[mBJ] BiInO₃ (Pna2₁): computed band gap = 4.14 eV
[DFT-HSE06] wurtzite CdS, uniaxially strained by -1% along [1-100]: computed band gap = 1.96 eV [experiment: unstrained CdS (P63mc): band gap = 2.4 eV (295 K)]